Calculated properties

| Compound | Space group | Theory | Result |
|---|---|---|---|
| GaAuCa2 | No. 11 | DFT (r2SCAN) | interband ε2 (0.5 eV) 67; interband ε2 (0.75 eV) 55; interband ε2 (1 eV) 33; interband ε2 (1.25 eV) 18; interband ε2 (1.5 eV) 15; interband ε2 (2 eV) 9.2 |
| Hf2Ni | C2/m | DFT (r2SCAN) | interband ε2 (0.5 eV) 54; interband ε2 (0.75 eV) 46; interband ε2 (1 eV) 39; interband ε2 (1.25 eV) 34; interband ε2 (1.5 eV) 31; interband ε2 (2 eV) 22 |
| InPdRhCa | No. 216 | DFT (r2SCAN) | interband ε2 (0.5 eV) 88; interband ε2 (0.75 eV) 33; interband ε2 (1 eV) 24; interband ε2 (1.25 eV) 18; interband ε2 (1.5 eV) 14; interband ε2 (2 eV) 14 |
| ordered Ba0.8Ca0.2Zn | No. 123 | DFT (r2SCAN) | interband ε2 (3 eV) 3.9; interband ε2 (5 eV) 3.0 |
| Ir2VNb5 | No. 115 | DFT (r2SCAN) | interband ε2 (3 eV) 20; interband ε2 (5 eV) 14 |
| Sr3Zn2In2 | C2/m | DFT (r2SCAN) | interband ε2 (0.5 eV) 60; interband ε2 (0.75 eV) 30; interband ε2 (1 eV) 28; interband ε2 (1.25 eV) 24; interband ε2 (1.5 eV) 23; interband ε2 (2 eV) 9.7 |
| ScNiPt4Ga2 | P4/mmm | DFT (r2SCAN) | interband ε2 (3 eV) 18; interband ε2 (5 eV) 9.3 |
| Ga4PdRh3Ca2 | No. 115 | DFT (r2SCAN) | interband ε2 (0.5 eV) 72; interband ε2 (0.75 eV) 67; interband ε2 (1 eV) 44; interband ε2 (1.25 eV) 35; interband ε2 (1.5 eV) 26; interband ε2 (2 eV) 15 |
| Sn6V6Dy | No. 191 | DFT (r2SCAN) | interband ε2 (0.5 eV) 76; interband ε2 (0.75 eV) 42; interband ε2 (1 eV) 41; interband ε2 (1.25 eV) 29; interband ε2 (1.5 eV) 22; interband ε2 (2 eV) 16 |
| CeYCu2Si2 | P-3m1 | DFT (r2SCAN) | interband ε2 (3 eV) 7.5; interband ε2 (5 eV) 10 |
| Mg2Ir3PtSn4 | P-4m2 | DFT (r2SCAN) | interband ε2 (0.5 eV) 52; interband ε2 (0.75 eV) 28; interband ε2 (1 eV) 27; interband ε2 (1.25 eV) 25; interband ε2 (1.5 eV) 22; interband ε2 (2 eV) 23 |
| Au4AgCa3 | No. 123 | DFT (r2SCAN) | interband ε2 (3 eV) 4.5; interband ε2 (5 eV) 4.4 |
| Al5Zn3 | No. 123 | DFT (r2SCAN) | interband ε2 (0.5 eV) 229; interband ε2 (0.75 eV) 79; interband ε2 (1 eV) 46; interband ε2 (1.25 eV) 30; interband ε2 (1.5 eV) 26; interband ε2 (2 eV) 34 |
| Zn2PdZr2 | No. 12 | DFT (r2SCAN) | interband ε2 (0.5 eV) 82; interband ε2 (0.75 eV) 60; interband ε2 (1 eV) 49; interband ε2 (1.25 eV) 36; interband ε2 (1.5 eV) 27; interband ε2 (2 eV) 18 |
| Sr2Rh3Pt | R-3m | DFT (r2SCAN) | interband ε2 (0.5 eV) 56; interband ε2 (0.75 eV) 52; interband ε2 (1 eV) 54; interband ε2 (1.25 eV) 42; interband ε2 (1.5 eV) 35; interband ε2 (2 eV) 16 |
| Zn2Mg9Ca | No. 141 | DFT (r2SCAN) | interband ε2 (0.5 eV) 117; interband ε2 (0.75 eV) 111; interband ε2 (1 eV) 93; interband ε2 (1.25 eV) 57; interband ε2 (1.5 eV) 39; interband ε2 (2 eV) 18 |